## K2Na2US4 (space group C2/m)
r²SCAN+rVV10 results
hole mass (along b): 39 m_e

## Cs2K2TiO4 (space group I-42m)
HSE06 hybrid DFT results
theoretical band gap: 4.27 eV